First-principles data

Calculations on Sr16TiV7O32 [P4/mmm] with r2SCAN+U yield a heat of formation of -3.06 eV/atom. Calculations on beta-Ca₃N₂ with r2SCAN+rVV10 yield a heat of formation of -0.98 eV/atom. In experiments on Ca3N2 (hexagonal), the formation enthalpy is -432 kJ/mol, or -0.895 eV/atom. With r2SCAN, we obtain for AlCuZr₄ [I422] a heat of formation of -0.24 eV/atom. With r2SCAN+rVV10, we obtain for Hf5O2 [C2/c] a heat of formation of -1.69 eV/atom.